Simulation summary

Ga1 Pd1 Ru2 Sc4(11-20) (space group R-3m, no. 166), film thickness 11.4 Å by r²SCAN => mean distance to the nearest neighbour 2.717 Å, distance between the film's outermost nuclei 9.404 Å, shortest distance between two atoms 2.563 Å
SrRuAgP (space group P4/nmm), (100) surface, 6.0 Å film by r²SCAN => mean distance to the nearest neighbour 2.620 Å, distance between the film's outermost nuclei 4.198 Å, shortest distance between two atoms 2.284 Å
As2 Hf1 Ti2 Zr1(100) (space group I4mm, no. 107), film thickness 7.5 Å by r²SCAN => mean distance to the nearest neighbour 2.697 Å, distance between the film's outermost nuclei 5.912 Å, shortest distance between two atoms 2.656 Å
Ga2 Ir2 Ta2 Zr1(10-11) (space group R-3m, no. 166), film thickness 7.4 Å by r²SCAN => mean distance to the nearest neighbour 2.585 Å, distance between the film's outermost nuclei 6.294 Å, shortest distance between two atoms 2.523 Å
Nb2 Ru1 Ta2(110) (space group I4/mmm, no. 139), film thickness 9.0 Å by r²SCAN => mean distance to the nearest neighbour 2.689 Å, distance between the film's outermost nuclei 6.933 Å, shortest distance between two atoms 2.580 Å
La1 Pt2 Ti1 Zn1(100) (space group I-4m2, no. 119), film thickness 6.0 Å by r²SCAN => mean distance to the nearest neighbour 2.638 Å, distance between the film's outermost nuclei 4.100 Å, shortest distance between two atoms 2.478 Å
Ag1 Au4 Ga2 La1(11-20) (space group R-3m, no. 166), film thickness 11.1 Å by r²SCAN => mean distance to the nearest neighbour 2.713 Å, distance between the film's outermost nuclei 8.963 Å, shortest distance between two atoms 2.583 Å
Al4 Sc1 Y3(110) (space group P4/mmm, no. 123), film thickness 4.9 Å by r²SCAN => mean distance to the nearest neighbour 3.046 Å, distance between the film's outermost nuclei 3.378 Å, shortest distance between two atoms 2.957 Å
Lu2 O7 Zr2(110) (space group C2/m, no. 12), film thickness 10.9 Å by HSE06 => mean distance to the nearest neighbour 1.999 Å, distance between the film's outermost nuclei 9.992 Å, shortest distance between two atoms 1.928 Å
Al4 Ni2 Pt1 Ru1(110) (space group P4mm, no. 99), film thickness 6.4 Å by r²SCAN => mean distance to the nearest neighbour 2.488 Å, distance between the film's outermost nuclei 4.497 Å, shortest distance between two atoms 2.359 Å
As2 Na1 Pb2 Rb1(11-20) (space group P3m1, no. 156), film thickness 6.4 Å by HSE06 => mean distance to the nearest neighbour 2.877 Å, distance between the film's outermost nuclei 5.399 Å, shortest distance between two atoms 2.684 Å
B2 Ca1 Co2 N1(100) (space group I4/mmm, no. 139), film thickness 6.9 Å by r²SCAN => mean distance to the nearest neighbour 1.789 Å, distance between the film's outermost nuclei 5.444 Å, shortest distance between two atoms 1.369 Å